{"formula": "amorphous Ga-Zn-O with Ga:Zn = 1:1", "case": "Ga atom (bonded to 4 O; 3.09 Å from the defect) at an O vacancy holding one H (charge -1; as H on metal; the missing O was bonded to 2 Ga and 2 Zn; nearest metals Ga at 1.3 Å, Zn at 1.8 Å, Zn at 2.1 Å, Zn at 3.2 Å and Zn at 3.4 Å)", "xc": "LAK on r2SCAN geometries", "remark": "such values missed their lab check; a learned potential made the glass; metals trap two of the electrons, and in HSE06 such forms are almost never as stable as charge +1", "⁷¹Ga quadrupole coupling constant (C_Q) [MHz]": -13.8}
{"formula": "amorphous Ga2O3 (a-Ga2O3)", "case": "O atom (bonded to 4 Ga; 3.23 Å from the defect) at an O vacancy (charge 0; the missing O was bonded to 4 Ga; nearest metals Ga at 1.4 Å, Ga at 2.0 Å, Ga at 2.1 Å, Ga at 2.2 Å and Ga at 3.4 Å)", "xc": "r²SCAN", "remark": "not checked against measurements; a learned potential made the glass; with the core hole its sign may differ", "initial-state O 1s core-level shift (CLS) from the mean O binding energy in the defect-free film [eV]": 0.31, "defect-induced initial-state shift in the O 1s binding energy of the same atom [eV]": 0.00}
{"formula": "dissociation of adsorbed CH2N into HCN* and H* on Si-terminated NbSi2(10-12)", "xc": "harmonic transition-state theory on RPBE//rev-vdW-DF2", "remark": "the surface itself rearranges", "log10 kf(200 °C) in s⁻¹": 1.6, "log10 kf(300 °C) in s⁻¹": 3.6, "log10 kf(400 °C) in s⁻¹": 5.0}
{"formula": "the reaction Ti(NH3)Cl2* → Ti(HCl)(NH2)Cl* on N/Ti-terminated TiN(100)", "xc": "r2SCAN+rVV10//rev-vdW-DF2", "remark": "the same calculation in rev-vdW-DF2 missed its lab check", "reaction barrier measured from the adsorbed reactant [eV]": 1.68}
{"formula": "polar Pca2_1 Hf0.5Zr0.5O2(001) slab between the (110) faces of two molybdenum electrodes shorted together", "case": "8 cation planes thick, ordered alloy, bcc Mo strained to fit the film, abrupt single-domain model, polarization counted from cubic fluorite, with 1/2 O added and 1/2 H added for each outermost cation at its top interface, at the top electrode", "xc": "PBEsol on r2SCAN+rVV10 geometries", "remark": "the same calculation in r2SCAN+rVV10 missed its lab check; includes any change in the interface's bonding", "electron barrier change ΔΦn upon polarization switching (away from the electrode minus toward it) [eV]": 0.27}
{"formula": "transition state of the gas-phase oxygen transfer MoO2F2 + CO → MoOF2 + CO2", "case": "singlet path", "xc": "ωB97X-D3(BJ)", "breaking Mo–O bond length [Å]": 1.81, "breaking-bond Mo-O MBO": 1.28, "bond-forming C···O distance [Å]": 1.63, "Mayer bond order between the bond-forming C and O atoms": 0.46}
{"formula": "bare (0001) face of ruthenium", "case": "reaction [C4H7O]* + Ru(dmbd)(CO)3 → [C4H7O]Ru(dmbd)(CO)2* + CO (Ru(dmbd)(CO)3 = tricarbonyl(2,3-dimethylbutadiene)ruthenium) at a full inhibitor layer of butanal (bound by butanal → C4H7O* + ½ H2; 3.8 per nm²), less one molecule per cell,, 1.57 nm² cell, gas at 10 Pa", "xc": "transition-state theory on optB88-vdW//r2SCAN+rVV10", "remark": "not checked against measurements; a spectator ligand has slipped on or left its metal; with estimated vibrations", "log10 of the first-order rate constant for reaction of the adsorbed species, in s⁻¹, at 250 °C": 5.2}
{"formula": "α-quartz SiO2", "sg": "No. 154", "case": "Au(Si) center, net spin 1 μB at charge 0 and 0 μB at charge -1", "xc": "r²SCAN", "remark": "such barriers missed their lab check, and real ones can be far lower", "Marcus activation energy for hole capture by the defect in charge state -1 [eV]": 0.21}
{"formula": "the gas-phase ion-pair formation e⁻ + Si(CF3) → Si⁺ + CF3⁻ + e⁻", "xc": "r2SCAN-D4//ωB97X-D3(BJ)", "remark": "not checked against measurements", "thermodynamic threshold (T = 0 K) [eV]": 9.45}
{"formula": "SiBr4 adsorbate on a bare α-Al2O3(0001) slab", "case": "coverage 0.73 per nm², reacted: split into SiBr3 (on Al and O) and Br (on Al), 1 Br-Si bond opened", "xc": "rev-vdW-DF2//r2SCAN+rVV10", "remark": "not checked against measurements; other products may be lower", "reactive adsorption energy E_ads vs. gas-phase adsorbate (more negative = stronger binding) [eV]": -3.42}
{"formula": "Si(111) terminated with one H per outermost Si atom", "case": "etch step (*Si)SiHF2 + HF(g) + H2O(g) → *SiH + H2O(g) + SiHF3(g) (HF breaking the last Si-Si back bond, with H2O as the proton's relay), 1.15 nm² cell", "xc": "r2SCAN+rVV10", "remark": "not checked against measurements", "total adsorption energy of both molecules before reaction, negative if bound [eV]": -0.85, "energy of the separated products relative to the separated reactants [eV]": -1.45, "ΔE from separated reactants to adsorbed products, prior to desorption [eV]": -1.78, "energy required to desorb both product molecules into the gas phase [eV]": 0.34}
{"formula": "Al-terminated θ-CuAl2(001) surface with one Al atom at 2.3 Å depth replaced by Ti", "xc": "rev-vdW-DF2", "perpendicular height of titanium measured from the outermost atoms of the clean surface [Å]": -2.22, "shift of Ti from its lattice site [Å]": 0.08, "distance from the titanium atom to its nearest copper neighbor [Å]": 2.63, "distance from the titanium atom to its nearest aluminum neighbor [Å]": 2.76, "Bader charge on Ti [e]": 1.04, "largest atomic displacement in the host lattice [Å]": 0.23}
{"formula": "e + CClBr2I → Cl + CBr2I+ + 2e (dissociative ionization, gas phase)", "xc": "B2GP-PLYP-D3(BJ)//ωB97X-D3(BJ)", "remark": "this method's mean absolute error is over its lab check's limit", "thermodynamic threshold (T = 0 K) [eV]": 10.41}
{"formula": "polar orthorhombic HfO2 with Ti substituting for 6.25% of the cations", "case": "(001) film at -3% biaxial strain, one quasi-random Hf30Ti2O64 cell, uniform polarization reversal with oxygen crossing the cation planes, through Pbcm", "xc": "GGA-PBEsol", "remark": "the same calculation in r2SCAN+rVV10 missed its lab check; real films switch at far lower fields", "forward intrinsic coercive field (maximum-slope estimate from the switching path) [MV/cm]": 18.5, "Ec,int from the path's maximum slope, backward direction [MV/cm]": 18.4}
{"formula": "gas-phase reaction Co(MeCp)(chd) → Co(chd) + MeCp", "case": "chd: 1,3-cyclohexadiene", "xc": "a collision-limit estimate on ωB97M(2)//PBE0-D3(BJ)", "remark": "not checked against measurements; far from the other functionals; a ground state's spin is unsure", "upper limit of log10 k∞ (k∞ in s⁻¹) at 200 °C": -47.5, "upper limit of log10 k∞ (k∞ in s⁻¹) at 300 °C": -35.5, "upper limit of log10 k∞ (k∞ in s⁻¹) at 400 °C": -27.0}
{"formula": "Al/Ir-terminated IrAl(110) with adsorbed AlH(CH3)", "xc": "RPBE//rev-vdW-DF2", "remark": "the same calculation in rev-vdW-DF2 missed its lab check; a bond is so stretched that an adsorbate may be little more than its pieces", "ΔEf vs. Al(s) and CH4(g) [eV]": -1.44}
{"formula": "Hf atom occupying an Ta site in amorphous Ta36Si14N50", "case": "mean over sites", "xc": "r²SCAN", "remark": "not checked against measurements; a learned potential made the glass; only 1 site gave a value; sites were chosen for an easy hop of the host's atom", "Eb(solute–V_Ta), neighbouring pair, positive for attraction [eV]": 0.51, "Em (hop into adjacent Ta vacancy) [eV]": 0.50, "vacancy-mechanism activation energy referenced to Ta self-diffusion, ΔEm − Eb with Eb positive for attraction [eV]": -1.01}
{"formula": "CoSi2", "sg": "Fm-3m", "case": "0.2 at.% excess Co", "xc": "PBEsol + dilute-defect thermodynamics", "remark": "the same calculation in r2SCAN missed its lab check on diffusion in compounds; a lower path may exist", "apparent diffusion activation energy at 300 °C, Co antisite–vacancy complex mechanism, formation plus migration [eV]": 5.57}
{"formula": "conversion of adsorbed CH2CCH2 and adsorbed oxygen into adsorbed CH2CCH and adsorbed OH on Ir(111)", "xc": "r2SCAN+rVV10//rev-vdW-DF2", "remark": "the same calculation in rev-vdW-DF2 missed its lab check", "activation barrier with respect to the separately adsorbed reactants [eV]": 1.50}
{"formula": "hydroxylated m-HfO2 (001) surface, bridging OH density 7.6 nm⁻², following replacement of 1.9 OH nm⁻² by F", "case": "reaction OH(surface) + HF(g) → F(surface) + H2O(g), 1.05 nm² cell", "xc": "rev-vdW-DF2//r2SCAN+rVV10", "remark": "not checked against measurements", "average ΔE of reaction over the coverage range from zero to the present coverage [eV]": -0.43, "average ΔE of reaction over the coverage range from 0.9 per nm² to the present coverage [eV]": -0.43}
{"formula": "HCl-mediated Ge–O bond scission in the GeO2 model cluster GeCl3-OGeH3 in water", "case": "3 further explicit waters, etchant at 1 mol/L, its parts already together, associative path", "xc": "PBE0-D3(BJ)/SMD//B3LYP-D4", "remark": "this method missed its lab check", "activation free energy at 25 °C (largest rise from the reactants or any earlier minimum) [kJ mol⁻¹]": 59.1, "log₁₀(k_TST/s⁻¹) per bond (25 °C, [preassociated etchant] = 1 M)": 2.4}
{"formula": "reaction Ta(N(CH3)2)5(NH3)* → Ta(N(CH3)2)5* + NH3* on N-terminated ε-TaN(10-11)", "xc": "rev-vdW-DF2", "TS Ta···N distance (bond cleavage) [Å]": 2.83, "abs(ν_imag) at the TS, rigid slab [cm^-1]": 121, "q_Bader(ads) at the TS [e]": -0.24, "ZPE(TS) − ZPE(reactant state) [eV]": -0.01}
{"formula": "GaP", "case": "Si(Ga) center, charge +1, no free-carrier scattering, 1e20 defects/cm³", "xc": "r2SCAN + T-matrix and Boltzmann transport", "remark": "this method missed its lab check on dopants that give free carriers; the defect's scattering is probably a little low", "κL (300 K, boundary MFP 20 nm) [W/mK]": 6.92, "κL (300 K, boundary MFP 100 nm) [W/mK]": 17.1, "κL (300 K, boundary MFP 1000 nm) [W/mK]": 41.4}
{"formula": "the gas-phase ion-pair formation e⁻ + RhCp(CO) → RhCp⁻ + CO⁺ + e⁻", "xc": "CCSD(T)//ωB97X-D3(BJ)", "remark": "not checked against measurements; some of this molecule's thresholds have a large triples correction; a ground state's spin is unsure", "thermodynamic threshold (T = 0 K) [eV]": 15.29}
{"formula": "t-phase HfO2 (P42/nmc) with 6.25% La (cation-site basis) and 1.56% compensating O vacancies (O-site basis)", "case": "stress-free, one quasi-random Hf30La2O63 cell", "xc": "r2SCAN+rVV10", "remark": "the tetragonal cell is distorted, and is tetragonal only on average", "average Born effective charge of La [e]": 4.22, "average Born effective charge of Hf [e]": 5.22, "average Born effective charge of O [e]": -2.62}
{"formula": "gas-phase dissociative electron attachment e⁻ + Ir(EtCp)(CO) → Ir(EtCp)⁻ + CO", "xc": "B2GP-PLYP-D3(BJ)//ωB97X-D3(BJ)", "remark": "not checked against measurements; a ground state's spin is unsure", "thermodynamic threshold (T = 0 K) [eV]": 2.02}
{"formula": "perovskite CaTiO3 with 2 Hf for Ti in 8 formula units", "case": "one quasi-random cell, stress-free, space group P21, pseudocubic axes a ≤ b ≤ c, single domain at 0 K and fixed strain", "xc": "GGA-PBEsol", "remark": "the same calculation in r2SCAN+rVV10 missed its lab check; a very soft mode makes the permittivity uncertain along one axis; functionals disagree over twofold along one direction; r2SCAN+rVV10 overestimates undoped CaTiO3's permittivity", "average static dielectric constant": 251, "static dielectric constant along a": 560, "zero-frequency dielectric constant for E ∥ b": 93.7, "static relative permittivity along the c axis": 102}
{"formula": "the gas-phase reaction Ge(OtBu)4 + H2O → Ge(OH)(OtBu)3 + tBuOH", "xc": "r2SCAN-D4//PBE0-D3(BJ)", "remark": "not checked against measurements", "ΔH(298 K) of reaction [kJ mol⁻¹]": 5.5}
{"formula": "Mo(321) with adsorbed MoOBr3", "xc": "detailed balance with unit sticking on RPBE//rev-vdW-DF2", "remark": "the same calculation in rev-vdW-DF2 missed its lab check on binding energies; some starts fell apart, so it may be short-lived", "log₁₀ of the desorption rate coefficient in s⁻¹ at 200 °C": -30.2, "log₁₀ of the desorption rate coefficient in s⁻¹ at 300 °C": -21.6, "log₁₀ of the desorption rate coefficient in s⁻¹ at 400 °C": -15.6}
{"formula": "unsupported (111) nanosheet comprising 5 cationic layers of orthorhombic Pca21-Hf0.5Zr0.5O2", "case": "polar axis c, Hf and Zr in alternate planes, with 3 NH3 taken up on each face per 45 Å² cell", "xc": "r2SCAN+rVV10", "remark": "not checked against measurements; sensitive to the arrangement of H", "vacuum level difference between the polar faces (positive minus negative) [eV]": -1.34, "ionisation potential shift relative to the clean slab (measured from the bulk valence band maximum, averaged over the two faces) [eV]": -2.71}
{"formula": "gas-phase reaction SnH2Me2 → SnH2Me + Me", "xc": "r2SCAN-D4//PBE0-D3(BJ)", "ΔH_diss(298 K) of the bond [kJ mol⁻¹]": 264.2}
{"formula": "beta-Si3N4", "case": "C(N)-V(N) associate, charge -1, spin 1/2, on the N site with 3 Si at a mean 1.73 Å and the N site with 3 Si at a mean 1.74 Å, about Cs symmetry, nucleus: C with 3 Si at 1.78 Å, part of the defect, 2.87 Å from the atom with the most spin", "xc": "r2SCAN on HSE06 geometries", "remark": "in a test radical the isotropic part was over 25% off the all-electron value", "carbon-13 contact hyperfine coupling [MHz]": -0.99, "¹³C anisotropic hyperfine parameter b (A∥ = a + 2b) [MHz]": 0.90}